Computed values

When Cl diffusion along the Σ3 (112)[1-10] symmetric tilt grain boundary in bcc W is calculated with RPBE (remark: the same calculation in r2SCAN missed its lab check; may depend on the cell's width), the activation energy for migration of the Cl–vacancy pair on W sites along [1-10] is 2.80 eV.